DFT results

AlBP<sub>2</sub> (R3m, no. 160), +2% uniaxial deformation along [11-20], cell otherwise fixed; PBEsol; E<sub>strain</sub> 3.554 meV/atom; uniaxial stress σ (positive in tension) 3.700 GPa
C (Fd-3m), +1.6% biaxial strain in the (001) plane, other dimensions held; AIREBO (force field); E<sub>strain</sub> 10.59 meV/atom; average in-plane normal stress (+ tensile, − compressive) 18.07 GPa
zinc-blende CdSe (F-43m), +2.4% biaxial strain in the (111) plane, other dimensions held; PBEsol; E<sub>strain</sub> 10.44 meV/atom; average in-plane normal stress (+ tensile, − compressive) 2.587 GPa
antifluorite Na2Se (Fm-3m), +3% biaxial strain in the (001) plane; SevenNet-0 (machine-learned potential); E<sub>strain</sub> 6.833 meV/atom; average in-plane normal stress (+ tensile, − compressive) 1.318 GPa